Computed values

compound; system; method; energy relative to the unstrained structure [meV per atom]; tension-positive uniaxial stress [GPa]
hexagonal strontium nickelate; +3% uniaxial strain along [1-100], other dimensions held; GGA-PBEsol; 5.569; 4.863